| formula | space group | case | method | remark | result |
|---|---|---|---|---|---|
| HfRuPtSi₂ | I-4m2 | - | r2SCAN+rVV10+SOC | - | density of states within about 0.2 eV of the Fermi energy 0.336 states/eV per atom |
| Hf₄ZrS₁₀ | P-3m1 | neutral v_S (site 2 of 5), 60-site supercell, all Δμ = 0 relative to the elemental phases | SevenNet-0 (machine-learned potential) | doubtful: it includes the strain energy of another functional's geometry | ΔEf 2.89 eV |
| Mg₂Y₃Sc(101) slab | P4/mmm | slab thickness = 10.4 Å | DFT-LDA | - | density of states within about 0.2 eV of the Fermi energy 1.538 states/eV per atom |
| K₂SrZn₂Se₃S | Cm | - | GGA-PBEsol | - | ΔEf -1.18 eV atom⁻¹ |